Na2VSiO4(CO3) in P21/m by r2SCAN+U => number of electrons in occupied 3d states per V atom 2.9, band center ε_3d − E_VBM of occupied V states -3.73 eV, number of electrons in occupied 3p states per Si atom 0.9, band center ε_3p − E_VBM of occupied Si states -5.30 eV, number of electrons in occupied 2p states per C atom 1.4, band center ε_2p − E_VBM of occupied C states -7.12 eV
Pt2MoGeSi2 in Pmc21 by r2SCAN => number of electrons in occupied 4p states per Ge atom 2.6, DOS-weighted average of E − EF over occupied Ge 4p states -4.38 eV, number of electrons in occupied 3p states per Si atom 2.7, DOS-weighted average of E − EF over occupied Si 3p states -4.65 eV